At the DFT (PBEsol) level, a neutral Ni vacancy (V_Ni) (8-fold site) in LaNi4Au (space group #187) (supercell of 36 atoms) shows an average nearest-neighbor outward relaxation at the defect site of 0.016 Å and a maximum host-atom displacement of 0.150 Å.
According to DFT (PBEsol), a neutral Ti vacancy (V_Ti) (11-fold site) in Ti2Fe3As2 (space group #160) (supercell of 28 atoms) has an average nearest-neighbor outward relaxation at the defect site of -0.023 Å and a maximum host-atom displacement of 0.086 Å.
At the DFT (r2SCAN) level, a neutral O vacancy (V_O) (site 5 of 6) in CuZn2WO6 (space group #1) (supercell of 30 atoms) shows an average nearest-neighbor outward relaxation at the defect site of 0.285 Å and a maximum host-atom displacement of 0.937 Å.
At the DFT (r2SCAN) level, a neutral Ga vacancy (V_Ga) (site 2 of 2) in ordered Ba0.5Sr0.5GaAl (space group #99) (supercell of 24 atoms) shows an average nearest-neighbor outward relaxation at the defect site of -0.041 Å and a maximum host-atom displacement of 0.165 Å.
At the DFT (PBEsol) level, a neutral Te vacancy (site 3 of 4) in Pb6SSeTe4 (space group P1) (36-atom cell) shows an average nearest-neighbor outward relaxation at the defect site of -0.059 Å and a maximum host-atom displacement of 0.404 Å.
According to DFT (r2SCAN), neutral antisite vanadium on the Pt sublattice (site 1 of 4) in VFe2Pt9 (space group #123) (supercell of 48 atoms) has an average nearest-neighbor outward relaxation at the defect site of -0.028 Å and a maximum host-atom displacement of 0.073 Å.
According to DFT (r2SCAN), neutral antisite Au on the K sublattice (Au_K) in RbKAuSb (space group #11) (supercell of 32 atoms) has an average nearest-neighbor outward relaxation at the defect site of -0.085 Å and a maximum host-atom displacement of 0.970 Å.
At the DFT (r2SCAN) level, a neutral Cs vacancy in Cs2SrCdCl6 (space group Fm-3m) (30-atom cell) shows an average nearest-neighbor outward relaxation at the defect site of 0.104 Å and a maximum host-atom displacement of 0.163 Å.